{"formula": "Cu at the symmetric tilt GB in hcp Ru with boundary plane (10-12) and tilt axis [1-210]", "case": "sitting substitutionally on Ru positions, solute excess counted as 1.46 solute atoms per nm²", "xc": "r²SCAN", "minimum Cu-Ru distance [Å]": 2.52, "Bader charge on the copper solute [e]": 0.03, "extra boundary-normal displacement of the grains compared with the clean boundary (positive = expansion) [Å]": -0.04}
{"formula": "Cu substituting for Ru at the Σ3 (111)[1-10] symmetric tilt grain boundary in CsCl-type RuAl", "case": "solute coverage 6.49 atoms/nm²", "xc": "r²SCAN", "remark": "the solute's site lies off the boundary plane", "minimum Cu-Ru distance [Å]": 2.42, "minimum Cu-Al distance [Å]": 2.46, "Bader charge on the copper solute [e]": -0.92, "extra boundary-normal displacement of the grains compared with the clean boundary (positive = expansion) [Å]": -0.06}